{"formula": "rhombohedral Al2 Mo3 Ru3", "sg": "R32, no. 155", "xc": "mBEEF", "ΔE_f [eV atom⁻¹]": -0.24}
{"formula": "monoclinic C1 Ga3 N3 Si1", "sg": "Pm, no. 6", "xc": "r2SCAN+D3(BJ)-ATM", "ΔE_f [eV atom⁻¹]": -0.64}
{"formula": "rhombohedral F6 Pd1 Sr1", "sg": "R-3m, no. 166", "xc": "mBEEF", "ΔE_f [eV atom⁻¹]": -2.62}
{"formula": "monoclinic Al2 In2 S1 Te5", "sg": "Cm, no. 8", "xc": "r2SCAN+D3(BJ)", "ΔE_f [eV atom⁻¹]": -0.47}
{"formula": "trigonal As1 B4 N2 P1", "sg": "P3m1, no. 156", "xc": "PBEsol", "ΔE_f [eV atom⁻¹]": -0.16}
{"formula": "Hf2TiNi", "sg": "P4mm", "xc": "WC", "remark": "doubtful: it includes the strain energy of another functional's geometry", "ΔE_f [eV atom⁻¹]": -0.21}
{"formula": "trigonal Hg2 Se1 Te1", "sg": "P3m1, no. 156", "xc": "PET-MAD-S 1.6 (machine-learned potential)", "ΔE_f [eV atom⁻¹]": -0.22}
{"formula": "monoclinic In2 Li2 Se3 Te1", "sg": "C2, no. 5", "xc": "r2SCAN", "ΔE_f [eV atom⁻¹]": -0.98}